formula & symmetry & theory & DC dielectric constant specified in the AMSET settings & effective polar optical phonon energy [meV] \\
\hline
Sr2AuSb & Fm-3m & phonons at Γ and the response to a field (r2SCAN+rVV10) & 29.1 & 17 \\